Computed values

At the r2SCAN meta-GGA level, Nb5Sb4 in I4/m shows a rigidity modulus of 51 GPa and an elastic modulus (E) of 131 GPa.
At the r2SCAN+rVV10 level, SnPt3HfSc2Sb2 in Cmc2_1 shows a rigidity modulus of 47 GPa and an elastic modulus (E) of 125 GPa.
At the r2SCAN+rVV10 level, GaMg2NaTe4 in I-42m shows a rigidity modulus of 10 GPa and an elastic modulus (E) of 26 GPa.
According to r2SCAN meta-GGA, AuCu3-type Ga3Sc has a rigidity modulus of 40 GPa and an elastic modulus (E) of 103 GPa.
According to r2SCAN meta-GGA, ordered Hf0.5Ti0.5O2 in P2_1/c has a rigidity modulus of 99 GPa and an elastic modulus (E) of 259 GPa.
At the r2SCAN meta-GGA level, HfSc6B8N2Cl in R3m shows a rigidity modulus of 158 GPa and an elastic modulus (E) of 363 GPa.
At the r2SCAN+U level, Mn5CuAg6F36 in P-1 shows a rigidity modulus of 14 GPa and an elastic modulus (E) of 36 GPa.
At the r2SCAN+rVV10 level, Bi2PbS4 in R-3m shows a rigidity modulus of 23 GPa and an elastic modulus (E) of 58 GPa.